Computed values

crystal; symmetry; functional; remark; maximum polar LO phonon wavenumber [cm⁻¹]
K2NaMnO4; Fddd, #70; r2SCAN+U and HSE06; -; 863
silver tetrafluoroaurate; I4/mcm, #140; DFT-r2SCAN; -; 592
Sc2V2O7; P-1, #2; r2SCAN+U and HSE06; -; 893
HgGa4As4S; R3m, #160; DFT-r2SCAN; -; 373
Bi4Nb2O11; P-1, #2; DFT-r2SCAN; -; 847
Sr2MoO4; Pbca, #61; r2SCAN+U and HSE06; has imaginary modes; 736
Ca6N2Se3; R-3c; DFT-r2SCAN; -; 555
Ag(C4H4N2)(NO2); C2/c, #15; r2SCAN and r2SCAN+rVV10; -; 3191
BaCaFeN2; C2/m; r2SCAN and HSE06; -; 683
LaScIrO6; P-31c, #163; r2SCAN and HSE06; -; 722
silver chromium disulfide; R3m, #160; r2SCAN and PBEsol+U; -; 390
CaCoFeF6; P4_2nm, #102; r2SCAN+U and HSE06; -; 529
SrGe3S4; Pm; DFT-r2SCAN; -; 361
Bi2Mg4O9; P-3c1, #165; DFT-r2SCAN; -; 651
thallium pentasulfide; P2_12_12_1, #19; r2SCAN and r2SCAN+rVV10; -; 491
nickel orthotellurate; R3, #146; r2SCAN+U and HSE06; -; 707